DFT results

* alpha-quartz germanium dioxide (P3<sub>1</sub>21), Hf<sub>Ge</sub>-Hf<sub>Ge</sub> associate, charge +1, spin 1/2, about C1 symmetry, nucleus: O with 2 Hf at 2.09 to 2.13 Å, with the most spin: DFT-HSE06 (remark: a lower, rearranged state exists) principal ¹⁷O hyperfine value (smallest in size) 81.3 MHz, principal ¹⁷O hyperfine value (middle in size) 82.3 MHz, principal ¹⁷O hyperfine value (largest in size) -296 MHz, core-polarization part of the isotropic ¹⁷O hyperfine coupling 107 MHz
* a shorted capacitor of tetragonal (P4mm) BaTiO3 (001) on SrO-ended SrRuO3(001) and under Pt(001), 17 cation planes thick, ending in TiO2, cubic perovskite SrRuO3 and fcc Pt strained to fit the film, abrupt single-domain model, polarized away from the top interface, reached by spontaneous reversal from the opposite polarity: r²SCAN+rVV10 (remark: the same calculation in HSE06 missed its lab check; sensitive to spin; a band edge is near the Fermi level in r2SCAN+rVV10, so carriers may spill into the film) electron barrier (interface that the polarization points away from) 0.39 eV, electron barrier (interface that the polarization points toward) 0.21 eV, hole barrier (interface that the polarization points away from) 1.83 eV, hole barrier (interface that the polarization points toward) 2.02 eV
* NiSi (nickel monosilicide) (Pnma), platinum diffusion via vacancies, Pt on an Si site next to an Si vacancy, the lowest-energy complex having Pt shifted to Ni's site, axis order b < a < c: RPBE on r²SCAN geometries (remark: not checked against measurements; activation energies built on it missed their lab check) migration barrier (along [010]) 1.34 eV, upper bound on the migration barrier (in all three dimensions) 1.74 eV, top of the highest hop in which the guest moves (above the lowest guest-vacancy pair) 1.34 eV
* outward diffusion of Cl at the Si-terminated C49-TiSi2(021) surface, axes a < c < b, 1.2 Cl atoms/nm², from its most stable site up to 2.37 Å deep to that on the surface: r²SCAN+rVV10 on rescaled rev-vdW-DF2 geometries (remark: not checked against measurements; the real surface would probably be partly covered by its own adatoms; metastable, as a structure with a displaced host atom lies over 1 eV lower; the saddle leads to a state with a displaced host atom; not the effective barrier, as the route passes a lower minimum that would trap the atom) energy of the saddle point relative to the starting site (without zero-point energy) -0.02 eV